DFT results

formula, space group, method, result
LaAuGa2Al4, P4/mmm, r²SCAN, elastic stiffness constant C33 150.0 GPa; elastic stiffness constant C44 62.45 GPa; Poisson's ratio from the Hill-averaged bulk and shear moduli 0.283; polycrystalline longitudinal sound velocity 4.947 km s⁻¹; polycrystalline shear wave velocity 2.723 km s⁻¹; Debye temperature from elastic constants 335.4 K
SnSi7, P-4m2, GGA-PBEsol, elastic stiffness constant C33 138.4 GPa; elastic stiffness constant C44 63.64 GPa; Poisson's ratio from the Hill-averaged bulk and shear moduli 0.240; Vickers hardness H_V from an empirical formula 8.015 GPa; polycrystalline longitudinal sound velocity 7.155 km s⁻¹; polycrystalline shear wave velocity 4.186 km s⁻¹
Mg3In2O6, R3m, r²SCAN, elastic stiffness constant C33 193.8 GPa; elastic stiffness constant C44 55.69 GPa; Poisson's ratio from the Hill-averaged bulk and shear moduli 0.332; polycrystalline longitudinal sound velocity 6.581 km s⁻¹; polycrystalline shear wave velocity 3.300 km s⁻¹; Debye temperature from elastic constants 471.7 K
La2S2Te, R3m, rev-vdW-DF2, elastic stiffness constant C33 26.62 GPa; elastic stiffness constant C44 6.88 GPa; Poisson's ratio from the Hill-averaged bulk and shear moduli 0.334
BaS, P63/mmc, r²SCAN, elastic stiffness constant C33 101.7 GPa; elastic stiffness constant C44 24.35 GPa; Poisson's ratio from the Hill-averaged bulk and shear moduli 0.276; polycrystalline longitudinal sound velocity 4.127 km s⁻¹; polycrystalline shear wave velocity 2.295 km s⁻¹; Debye temperature from elastic constants 238.3 K
lithium hexafluorohafnate (Li2HfF6), P-31m, r²SCAN, elastic stiffness constant C33 129.7 GPa; elastic stiffness constant C44 53.24 GPa; Poisson's ratio from the Hill-averaged bulk and shear moduli 0.237; polycrystalline longitudinal sound velocity 4.870 km s⁻¹; polycrystalline shear wave velocity 2.859 km s⁻¹; Debye temperature from elastic constants 426.1 K
Ba5Ga6, P-6m2, r²SCAN, elastic stiffness constant C33 55.76 GPa; elastic stiffness constant C44 16.74 GPa; Poisson's ratio from the Hill-averaged bulk and shear moduli 0.239; polycrystalline longitudinal sound velocity 3.206 km s⁻¹; polycrystalline shear wave velocity 1.878 km s⁻¹; Debye temperature from elastic constants 197.9 K
Mg4PdAg2, R-3m, GGA-PBEsol, elastic stiffness constant C33 98.56 GPa; elastic stiffness constant C44 27.67 GPa; Poisson's ratio from the Hill-averaged bulk and shear moduli 0.311; polycrystalline longitudinal sound velocity 4.396 km s⁻¹; polycrystalline shear wave velocity 2.303 km s⁻¹; Debye temperature from elastic constants 288.4 K
HfTaAl, P6_3/mmc, vdW-DF, elastic stiffness constant C33 306.5 GPa; elastic stiffness constant C44 53.13 GPa; Poisson's ratio from the Hill-averaged bulk and shear moduli 0.296; polycrystalline longitudinal sound velocity 4.485 km s⁻¹; polycrystalline shear wave velocity 2.412 km s⁻¹; Debye temperature from elastic constants 301.0 K
cesium hexafluorobromate (CsBrF6), R-3m, LDA, elastic stiffness constant C33 36.69 GPa; elastic stiffness constant C44 11.66 GPa; Poisson's ratio from the Hill-averaged bulk and shear moduli 0.351; polycrystalline longitudinal sound velocity 3.078 km s⁻¹; polycrystalline shear wave velocity 1.474 km s⁻¹; Debye temperature from elastic constants 195.7 K
BaSrS2O8, P-3m1, GGA-PBEsol, elastic stiffness constant C33 79.00 GPa; elastic stiffness constant C44 29.16 GPa; Poisson's ratio from the Hill-averaged bulk and shear moduli 0.325; polycrystalline longitudinal sound velocity 4.829 km s⁻¹; polycrystalline shear wave velocity 2.458 km s⁻¹; Debye temperature from elastic constants 320.9 K
Y3PdNiCuSi3, P-6, r²SCAN, elastic stiffness constant C33 194.7 GPa; elastic stiffness constant C44 78.00 GPa; Poisson's ratio from the Hill-averaged bulk and shear moduli 0.275; polycrystalline longitudinal sound velocity 5.619 km s⁻¹; polycrystalline shear wave velocity 3.129 km s⁻¹; Debye temperature from elastic constants 398.4 K
Mg2AgAlSe4, I-42m, GGA-PBEsol, elastic stiffness constant C33 63.92 GPa; elastic stiffness constant C44 22.14 GPa; Poisson's ratio from the Hill-averaged bulk and shear moduli 0.363; polycrystalline longitudinal sound velocity 4.276 km s⁻¹; polycrystalline shear wave velocity 1.982 km s⁻¹; Debye temperature from elastic constants 227.0 K
CdPbCl6, R-3, r²SCAN, elastic stiffness constant C33 50.46 GPa; elastic stiffness constant C44 17.50 GPa; Poisson's ratio from the Hill-averaged bulk and shear moduli 0.267; polycrystalline longitudinal sound velocity 3.192 km s⁻¹; polycrystalline shear wave velocity 1.799 km s⁻¹; Debye temperature from elastic constants 200.6 K
GaB2NAs2, P3m1, r²SCAN, elastic stiffness constant C33 359.1 GPa; elastic stiffness constant C44 96.58 GPa; Poisson's ratio from the Hill-averaged bulk and shear moduli 0.178; polycrystalline longitudinal sound velocity 7.512 km s⁻¹; polycrystalline shear wave velocity 4.700 km s⁻¹; Debye temperature from elastic constants 653.9 K
Nb4Ru2NiAl9, P4mm, r²SCAN, elastic stiffness constant C33 206.2 GPa; elastic stiffness constant C44 96.05 GPa; Poisson's ratio from the Hill-averaged bulk and shear moduli 0.307; polycrystalline longitudinal sound velocity 6.471 km s⁻¹; polycrystalline shear wave velocity 3.416 km s⁻¹; Debye temperature from elastic constants 459.0 K